First-principles data

Within GGA-PBEsol, a neutral Se-on-S antisite (site 2 of 2) in Zn8S4Se3Te (space group Pmm2) (32-atom cell, from the pure elements) is found to have an energy of formation of 0.27 eV.